| Formula | Space group | Case | Method | Result |
|---|---|---|---|---|
| HfCa₂O₄ | Pbca | at 300 K | DFT (r2SCAN) | frequency below which phonons contribute 50% of κL in 100 nm grains 75 cm⁻¹; frequency below which phonons contribute 90% of κL in 100 nm grains 273 cm⁻¹ |
| Al3AsTe3 | Cm | at 300 K | r2SCAN+rVV10 | κ-weighted median phonon group velocity for transport along the most conductive direction 1.4 km s⁻¹; median relaxation time τ of the heat carriers in the direction of maximum thermal conductivity 24 ps |
| BiTeSe | C2/m | - | HSE06+SOC | carrier concentration n = p in the undoped material at 300 K 1e+18 cm⁻³; carrier concentration n = p in the undoped material at 600 K 8.5e+18 cm⁻³; carrier concentration n = p in the undoped material at 900 K 3e+19 cm⁻³ |
| Rb2PtCl6 | Fm-3m | electrons | HSE06+SOC | Seebeck coefficient at 300 K and a carrier concentration of 1e+18 cm⁻³ -539 μV/K; Seebeck coefficient at 300 K and a carrier concentration of 1e+19 cm⁻³ -343 μV/K; Seebeck coefficient at 300 K and a carrier concentration of 1e+20 cm⁻³ -160 μV/K; Seebeck coefficient at 300 K and a carrier concentration of 1e+21 cm⁻³ -43 μV/K |
| SnZnAsP | Cc | - | HSE06+SOC | electrical conductivity per relaxation time σ/τ of the undoped material at 600 K 4.1e-05 ×10¹⁸ per Ω m s; electrical conductivity per relaxation time σ/τ of the undoped material at 900 K 0.0034 ×10¹⁸ per Ω m s |
| potassium calcium bromide (KCaBr₃) | Pnma | - | r2SCAN+rVV10 | shortest Ca–Br bond length 2.86 Å; shortest K–Br bond length 3.24 Å |
| InAu₂Pd₅ | I4/mmm | - | PBEsol+SOC | plasma frequency 3.8 eV; rms Fermi velocity 0.41 ×10⁶ m/s; total DOS at the Fermi level (both spins) 0.50 per eV per atom; electron–phonon coupling constant λ 0.14; transport electron-phonon coupling constant 0.12; λtr-weighted median phonon energy 13 meV |
| Ca3Co2O6 | C2/c | - | r2SCAN+U and HSE06 | wavenumber of the most intense infrared band 314 cm⁻¹; integrated intensity of the strongest infrared absorption band 1228 km/mol; total IR intensity 7288 km/mol; frequency of the highest polar LO mode 672 cm⁻¹ |